Calculated properties

- Pt6ZnSb in P4/mmm: DFT-r2SCAN cell parameter a 3.964 Å, unit-cell edge length c 7.960 Å
- Cu3Au-type MgPt₃: DFT-r2SCAN cell parameter a 3.929 Å, D_calc 16.69 g/cc, ⟨dNN⟩ 2.778 Å, separation of the closest pair of atoms 2.778 Å [observed: a = 3.906 Å (Cu3Au type)]
- orthorhombic Ba₅Au₂Bi in Fmmm, No. 69, La incorporated on the Ba sublattice (14-fold site), 1 in 20: DFT-PBEsol cell parameter a 12.49 Å, cell length b 12.48 Å, unit-cell edge length c 15.07 Å, doped-site bond distance d_avg, averaged over the 14 nearest neighbours 3.707 Å, ΔV/V (per-atom volumes) -1.253 %
- hexagonal YPtAs in P6₃/mmc, No. 194, Ca incorporated on the Y sublattice (site 2 of 2), 25% Ca: DFT-r2SCAN cell parameter a 4.256 Å, unit-cell edge length c 15.69 Å, doped-site bond distance d_avg, averaged over the 12 nearest neighbours 3.208 Å, ΔV/V (per-atom volumes) 1.585 %
- tetragonal Fr₂ScAgCl₆ in I4/mmm, No. 139, O incorporated on the Cl sublattice, 1 in 18: DFT-r2SCAN cell parameter a 7.449 Å, unit-cell edge length c 10.24 Å, doped-site bond distance d_avg, averaged over the 2 nearest neighbours 1.972 Å, ΔV/V (per-atom volumes) -2.962 %
- Pd6Ge2S in P-62m, Mn substituting for Pd (4-fold site), 16.7% Mn: DFT-PBEsol cell parameter a 6.637 Å, unit-cell edge length c 3.345 Å, doped-site bond distance d_avg, averaged over the 4 nearest neighbours 2.330 Å, ΔV/V (per-atom volumes) -2.346 %
- tetragonal AuCu₂In in I4̄m2, No. 119, Pt incorporated on the Au sublattice, 1 in 9: DFT-r2SCAN cell parameter a 3.904 Å, unit-cell edge length c 8.026 Å, doped-site bond distance d_avg, averaged over the 12 nearest neighbours 2.756 Å, ΔV/V (per-atom volumes) -0.502 %
- rhombohedral Sc₄AgZn₂In in R3̄m, No. 166, Sn incorporated on the Zn sublattice, 1 in 8: DFT-r2SCAN cell parameter a 4.846 Å, unit-cell edge length c 23.78 Å, doped-site bond distance d_avg, averaged over the 14 nearest neighbours 3.216 Å, ΔV/V (per-atom volumes) 1.216 %
- Mg3Zn4O7 in C2, Cl substituting for O (site 3 of 4), 1 in 14: DFT-r2SCAN cell parameter a 10.33 Å, cell length b 4.644 Å, unit-cell edge length c 7.351 Å, doped-site bond distance d_avg, averaged over the 4 nearest neighbours 2.423 Å, ΔV/V (per-atom volumes) 5.593 %
- ScCuGa2 in P4/mmm, Lu substituting for Sc, 1 in 8: DFT-r2SCAN cell parameter a 4.004 Å, unit-cell edge length c 4.000 Å, doped-site bond distance d_avg, averaged over the 12 nearest neighbours 2.863 Å, ΔV/V (per-atom volumes) 0.955 %
- trigonal GdPdCd in P31m, No. 157, Pt incorporated on the Pd sublattice (next to 6 Cd and 3 Gd), 1 in 9: DFT-PBEsol cell parameter a 7.519 Å, unit-cell edge length c 3.918 Å, doped-site bond distance d_avg, averaged over the 9 nearest neighbours 2.844 Å, ΔV/V (per-atom volumes) 0.144 %
- NiAs-type TiS, Br incorporated on the S sublattice, 1 in 18: DFT-r2SCAN cell parameter a 3.280 Å, unit-cell edge length c 6.447 Å, doped-site bond distance d_avg, averaged over the 6 nearest neighbours 2.650 Å, ΔV/V (per-atom volumes) 1.293 %
- monoclinic NiAg₂CuO₄ in P2/m, No. 10, Fe incorporated on the Ni sublattice, 1 in 4: DFT-PBEsol (remark: doubtful) cell parameter a 5.224 Å, cell length b 2.878 Å, unit-cell edge length c 6.286 Å, doped-site bond distance d_avg, averaged over the 6 nearest neighbours 1.875 Å, ΔV/V (per-atom volumes) 0.028 %
- rhombohedral Mg₂HfSnO₆ in R3, No. 146, Zr incorporated on the Hf sublattice, 1 in 4: DFT-r2SCAN cell parameter a 5.252 Å, unit-cell edge length c 14.15 Å, doped-site bond distance d_avg, averaged over the 6 nearest neighbours 2.109 Å, ΔV/V (per-atom volumes) 0.180 %
- hexagonal Hf₂Mn₃Ga in P6₃/mmc, No. 194, Pb incorporated on the Ga sublattice, 1 in 6: DFT-r2SCAN cell parameter a 4.967 Å, unit-cell edge length c 8.212 Å, doped-site bond distance d_avg, averaged over the 6 nearest neighbours 2.666 Å, ΔV/V (per-atom volumes) 2.089 %
- tetragonal FeIrPt₆ in I4/mmm, No. 139: DFT-PBEsol cell parameter a 3.859 Å, unit-cell edge length c 15.63 Å, D_calc 20.25 g/cc, ⟨dNN⟩ 2.691 Å, separation of the closest pair of atoms 2.678 Å
- triclinic Nb₂Mo₂S₅Se₃ in P1, No. 1, Sb incorporated on the Se sublattice (site 1 of 3), 1 in 6: r²SCAN+D3(BJ) cell parameter a 3.292 Å, cell length b 5.709 Å, unit-cell edge length c 13.04 Å, doped-site bond distance d_avg, averaged over the 3 nearest neighbours 2.825 Å, ΔV/V (per-atom volumes) 0.695 %
- Sr2PdAl in R3m: DFT-r2SCAN cell parameter a 4.385 Å, unit-cell edge length c 24.91 Å
- orthorhombic Ni₄AlGe in Pmc2₁, No. 26: DFT-r2SCAN cell parameter a 3.761 Å, cell length b 7.288 Å, unit-cell edge length c 4.960 Å
- hexagonal InAl₃Te₄ in P6₃mc, No. 186: r²SCAN+D3(BJ) cell parameter a 4.130 Å, unit-cell edge length c 35.01 Å
- orthorhombic Mn₅B₃ in Fmmm, No. 69: DFT-r2SCAN cell parameter a 7.598 Å, cell length b 7.598 Å, unit-cell edge length c 10.11 Å
- Ag2CO3 in P21/m, Lu substituting for Ag, 12.5% Lu: DFT-r2SCAN cell parameter a 3.185 Å, cell length b 10.10 Å, unit-cell edge length c 5.005 Å, doped-site bond distance d_avg, averaged over the 3 nearest neighbours 2.143 Å, ΔV/V (per-atom volumes) 5.865 %
- cubic ZrRuCoGa in F4̄3m, No. 216, Mn incorporated on the Co sublattice, 25% Mn: DFT-r2SCAN cell parameter a 6.197 Å, doped-site bond distance d_avg, averaged over the 8 nearest neighbours 2.720 Å, ΔV/V (per-atom volumes) 2.682 %
- rhombohedral beta-CuCNS, Ge incorporated on the N sublattice, 1 in 13: DFT-r2SCAN cell parameter a 3.784 Å, unit-cell edge length c 16.57 Å, average distance from the dopant atom to the nearest neighboring atom 1.708 Å, ΔV/V (per-atom volumes) 0.983 %